DFT results

Formula & Method & Remark & ΔG at 400 °C with each gas at 1 bar [eV] \\
\hline
1:2:4 reaction of gaseous Mo(C$_6$H$_6$)$_2$, SiCl$_4$ and H$_2$ yielding one formula unit of solid MoSi$_2$ plus 2 C$_6$H$_6$(g) and 8 HCl(g) & r2SCAN+rVV10//rev-vdW-DF2 & this method missed its lab check, putting depositions too far uphill & 0.08 \\